{"compound": "Pb1 S2 Sn1", "space_group": "Amm2", "observed": "Pb1 S2 Sn1 (Pnma): optical gap = 1.05 eV", "method": "HSE", "calculated band gap [eV]": 1.04}
{"compound": "C9H8BrNO", "space_group": "P-1", "system": "external pressure of 2 GPa", "method": "r²SCAN0", "calculated band gap [eV]": 4.87}